Simulation summary

| formula | symmetry | case | functional | remark | refractive index at 589 nm, if that lies below the direct gap | birefringence at 589 nm, if that lies below the direct gap |
|---|---|---|---|---|---|---|
| Ba2Ti6O11N2 | Cm, #8 | gap: own, wavelength: 589, thickness: 500 | r2SCAN with independent particles and r2SCANh's gap, at 589 nm | - | 2.497 | 0.298 |
| PbMn2Cl6 | P-31m, #162 | gap: HSE06, wavelength: 589, thickness: 500 | r2SCAN+U+rVV10 with independent particles and HSE06's gap, at 589 nm | - | 1.98 | 0.000 |
| orthorhombic GeS2 | Fdd2 | gap: HSE06, wavelength: 589, thickness: 500 | r2SCAN with independent particles and HSE06's gap, at 589 nm | - | 2.38 | 0.059 |
| Pr2O2Te | I4/mmm | gap: HSE06, wavelength: 589, thickness: 500 | r2SCAN with independent particles and HSE06's gap, at 589 nm | 4f levels left out | 2.65 | 0.269 |
| CuMnVO4 | Cmcm | gap: HSE06, wavelength: 589, thickness: 500 | r2SCAN+U with independent particles and HSE06's gap, at 589 nm | - | 2.67 | 0.684 |
| NaLuO2 | R-3m, #166 | gap: own, wavelength: 589, thickness: 500 | r2SCAN with independent particles and r2SCANh's gap, at 589 nm | - | 1.87 | 0.098 |
| Nd2(CN2)NCl | Cmmm | gap: HSE06, wavelength: 589, thickness: 500 | r2SCAN+rVV10 with independent particles and HSE06's gap, at 589 nm | 4f levels left out | 2.28 | 0.109 |
| Li3BN2 | P42/mnm | gap: HSE06, wavelength: 589, thickness: 500 | r2SCAN with independent particles and HSE06's gap, at 589 nm | - | 1.96 | 0.119 |
| distorted infinite-layer CaFeO2 | - | gap: own, wavelength: 589, thickness: 500 | r2SCAN+U with independent particles and r2SCAN+U's gap, at 589 nm | - | 2.28 | 0.211 |
| Sr2Hf3O8 | C2/m, #12 | gap: HSE06, wavelength: 589, thickness: 500 | r2SCAN with independent particles and HSE06's gap, at 589 nm | - | 1.89 | 0.080 |
| BaZnOS | Cmcm, #63 | gap: HSE06, wavelength: 589, thickness: 500 | r2SCAN with independent particles and HSE06's gap, at 589 nm | - | 2.21 | 0.176 |
| AsIO5 | Cc, #9 | gap: HSE06, wavelength: 589, thickness: 500 | r2SCAN with independent particles and HSE06's gap, at 589 nm | - | 2.02 | 0.172 |
| SrCo2(PO4)2 | P-3, #147 | gap: own, wavelength: 589, thickness: 500 | r2SCAN+U with independent particles and r2SCAN+U's gap, at 589 nm | - | 1.682 | 0.012 |
| CaLu2O4 | Cmcm | gap: own, wavelength: 589, thickness: 500 | r2SCAN with independent particles and PBE0's gap, at 589 nm | - | 1.91 | 0.068 |
| Ti3GeO8 | Cmmm, #65 | gap: HSE06, wavelength: 589, thickness: 500 | r2SCAN+rVV10 with independent particles and HSE06's gap, at 589 nm | - | 2.43 | 0.175 |
| AgSbSiO5 | Pnna, #52 | gap: G0W0, wavelength: 589, thickness: 500 | r2SCAN with independent particles and G0W0's gap, at 589 nm | - | 1.724 | 0.025 |
| melilite-type Ba2MgGe2O7 | - | gap: HSE06, wavelength: 589, thickness: 500 | r2SCAN with independent particles and HSE06's gap, at 589 nm | - | 1.73 | 0.038 |
| SrGa2O4 | P21/c | gap: HSE06, wavelength: 589, thickness: 500 | r2SCAN with independent particles and HSE06's gap, at 589 nm | - | 1.759 | 0.032 |
| Tl2SeBr4 | I4/mmm, #139 | gap: HSE06, wavelength: 589, thickness: 500 | r2SCAN with independent particles and HSE06's gap, at 589 nm | - | 2.39 | 0.504 |
| KCuS | Pnma, #62 | gap: HSE06, wavelength: 589, thickness: 500 | r2SCAN+rVV10 with independent particles and HSE06's gap, at 589 nm | - | 2.07 | 0.490 |
| SrCa3La2Bi2O12 | P1 | gap: own, wavelength: 589, thickness: 500 | r2SCAN with independent particles and r2SCANh's gap, at 589 nm | - | 2.052 | 0.034 |
| Ruddlesden–Popper Ba3Sn2O7 | - | gap: own, wavelength: 589, thickness: 500 | r2SCAN with independent particles and r2SCANh's gap, at 589 nm | - | 2.011 | 0.025 |
| Ag2ZnSiS4 | Pc, #7 | gap: HSE06, wavelength: 589, thickness: 500 | r2SCAN+rVV10 with independent particles and HSE06's gap, at 589 nm | - | 2.49 | 0.059 |
| In2AlN3 | Cmc2_1, #36 | gap: G0W0, wavelength: 589, thickness: 500 | r2SCAN with independent particles and G0W0's gap, at 589 nm | - | 2.51 | 0.002 |
| wolframite-type MgWO4 | P2/c | gap: HSE06, wavelength: 589, thickness: 500 | r2SCAN with independent particles and HSE06's gap, at 589 nm | - | 2.144 | 0.109 |
| SiS2 | Fdd2 | gap: HSE06, wavelength: 589, thickness: 500 | r2SCAN with independent particles and HSE06's gap, at 589 nm | - | 2.27 | 0.067 |
| CaTe3O8 | C2/c | gap: HSE06, wavelength: 589, thickness: 500 | r2SCAN with independent particles and HSE06's gap, at 589 nm | - | 2.17 | 0.184 |
| ABW-type CsFeSiO4 | - | gap: HSE06, wavelength: 589, thickness: 500 | r2SCAN with independent particles and HSE06's gap, at 589 nm | - | 1.70 | 0.013 |
| Cs2ReCl6 | Fm-3m, #225 | gap: HSE06, wavelength: 589, thickness: 500 | r2SCAN+rVV10 with independent particles and HSE06's gap, at 589 nm | - | 1.88 | 0.008 |
| La3BiO6 | R-3, #148 | gap: HSE06, wavelength: 589, thickness: 500 | r2SCAN with independent particles and HSE06's gap, at 589 nm | - | 2.15 | 0.028 |
| Hg3GeO4 | P1 | gap: HSE06, wavelength: 589, thickness: 500 | r2SCAN with independent particles and HSE06's gap, at 589 nm | - | 2.208 | 0.488 |
| Ca3(BO3)2 | R-3c | gap: HSE06, wavelength: 589, thickness: 500 | r2SCAN with independent particles and HSE06's gap, at 589 nm | - | 1.73 | 0.094 |